Calculated properties

When a substitutional palladium dopant (PdSi) in diamond cubic Si (Fd-3m) (charge +1, spin 1/2, about C3v symmetry, nucleus: Pd with 4 Si at 2.38 to 2.40 Å, part of the defect, 2.4 Å from the atom with the most spin) is calculated with hybrid DFT (HSE06) (remark: transition-metal guests' couplings missed their lab check; the orbital term is left out, and may be large), the isotropic ¹⁰⁵Pd hyperfine coupling a is -2.29 MHz and the axial term (A∥ − a)/2 of the hyperfine interaction with the palladium-105 nucleus is -24.3 MHz.